First-principles data

At the r2SCAN+rVV10 level, orthorhombic Ba₅Bi₂Sb (space group #55) shows a density of states at the Fermi level with spin-orbit coupling of 0.10 per eV per atom. According to r2SCAN+rVV10, monoclinic Au₂BaBiSn (space group #11) has a density of states at the Fermi level with spin-orbit coupling of 0.38 per eV per atom. According to r2SCAN meta-GGA, trigonal LaMgP₂Pt₂ (space group #164) has a density of states at the Fermi level with spin-orbit coupling of 0.20 per eV per atom and a binding energy per atom relative to free atoms (SOC included) of 4.91 eV/atom. At the r2SCAN meta-GGA level, tetragonal LaNiPRhSb (space group #129) shows a density of states at the Fermi level with spin-orbit coupling of 0.36 per eV per atom. At the r2SCAN meta-GGA level, tetragonal MoPt₂Ta (space group #123) shows a density of states at the Fermi level with spin-orbit coupling of 0.87 per eV per atom. At the r2SCAN meta-GGA level, orthorhombic ErGeIr (space group #62) shows a density of states at the Fermi level with spin-orbit coupling of 0.30 per eV per atom. According to r2SCAN+rVV10, monoclinic I₃Pr₃Ru (space group #11) has a density of states at the Fermi level with spin-orbit coupling of 0.10 per eV per atom. At the r2SCAN meta-GGA level, trigonal Ir₂RuSc₃ (space group #164) shows a density of states at the Fermi level with spin-orbit coupling of 0.39 per eV per atom and a binding energy per atom relative to free atoms (SOC included) of 6.12 eV/atom.